Simulation summary

HISS predicts that missing O atom near the interface of amorphous SiO₂ with amorphous InGaZnO₄ (3.3 Å into the amorphous InGaZnO4 from interface 1) (remark: one site in one model; a metastable level in HSE06; the glass itself may hold the carrier; includes a wider rearrangement of the stack; the same calculation in HSE06 missed its lab check) has an E(+1/0) − EV, with EV of amorphous InGaZnO₄ of 3.16 eV.
TASK predicts that missing O atom near the interface of amorphous Al₂O₃ with amorphous InGaZnO₄ (0.7 Å into the amorphous InGaZnO4 from interface 2, at a site bonded to 1 Al + 1 Ga + 1 In) (remark: one site in one model; the glass itself may hold the carrier; not converged with the cell's size; a lower structure may be missing; the same calculation in HSE06 missed its lab check) has an E(+2/0) − EV, with EV of amorphous InGaZnO₄ of 2.21 eV.
r2SCAN gives interstitial hydrogen near the interface between amorphous HfO₂ and the underlying amorphous InGaZnO₄ (5.8 Å into the amorphous InGaZnO4 from interface 2, bonded to 1 O at charge +1, bonded to 1 O at charge -1) (remark: one site in one model; one charge is only metastable; the H stays a proton, with its electrons on the stack's own atoms; the same calculation in HSE06 missed its lab check) an E(+1/-1) − EV, with EV of amorphous InGaZnO₄ of 2.56 eV.